Calculated properties

potassium sodium copper bromide (K3Na3CuBr8) in C2/m
functional: r²SCAN+U+rVV10
mean local plus induced spin moment per Cu atom: 1 μ_B

Y3CmV4O16 in C222
functional: r²SCAN shifted to the HSE06 gap
direct absorption onset at α = 1 μm⁻¹: 4.49 eV
calculated absorption onset relative to the band gap: 0.35 eV
direct absorption onset at α = 10 μm⁻¹: 5.10 eV
α_dir(589 nm): 0.00 per μm
photovoltaic efficiency limit of a 0.5 μm film from direct optical transitions: 0.0 %

sodium yttrium titanium sulfide (Na2YTiS4) in P2/m
functional: HSE
calculated E_gap: 1.66 eV

La3ScO in Pm-3m
functional: r²SCAN+rVV10
mean atomic volume: 26.6 Å3/atom

CaRh2SiP in I4mm
functional: r²SCAN
elastic shear modulus: 80.8 GPa
Young's modulus (Y): 202 GPa
lateral contraction ratio ν: 0.25
mass per unit volume: 6.30 g/cm^3
bulk modulus B: 136 GPa
universal anisotropy: 0.23

Mg17PtAl11 intermetallic in Cm
functional: r²SCAN
elastic stiffness C44: 38.1 GPa
elastic stiffness C55: 24.4 GPa
elastic stiffness C66: 24.8 GPa
elastic stiffness C15: -0.2 GPa
elastic stiffness C25: -4.8 GPa
elastic stiffness C35: 2.8 GPa

CsNiPO4·6H2O in F-43m
functional: HSE
magnitude of the largest Ni magnetic moment within atomic spheres: 1.76 μ_B

Sr2GdCu2GaO7 in Ima2
functional: r²SCAN
electron effective mass m*: 1.00 m₀

plutonium osmium boride (PuOsB2) in Pnma
functional: r²SCAN
formation energy from the elements: -0.52 eV/atom

SrHgI2 in R-3m
functional: r²SCAN+rVV10
I quadrupolar coupling constant CQ (absolute value): 10.7 MHz
highest nuclear quadrupole resonance frequency of iodine: 3.22 MHz

barium zinc neptunium oxide (Ba3Zn2NpO9) in P-3m1
functional: r²SCAN
mean atomic volume: 14.2 Å3/atom

Hf6GeBi2 in P-62m
functional: r²SCAN
DOS at the Fermi level (SOC included): 0.44 per eV per atom